Simulation summary

Q: What does r²SCAN give for CuInSnS4 (space group Imma)?
A: The energy offset between the first and second valence bands is 0.00 eV.

Q: What does r2SCAN+rVV10 give for CsHgScSe3 (space group Cmcm)?
A: The energy offset between the first and second valence bands is 0.08 eV.